TaMoGa (I4mm) by r2SCAN (remark: metallic, and in good metals electrons carry most of the heat) → electronic thermal conductivity κe at 300 K estimated using the Wiedemann-Franz law 16 W/mK, Pugh's ratio B/G 1.94, longitudinal speed of sound 5.37 km s⁻¹, shear-wave speed cs 2.97 km s⁻¹, Debye velocity 3.31 km s⁻¹, Debye temperature TD 390 K, κL,min 0.99 W/mK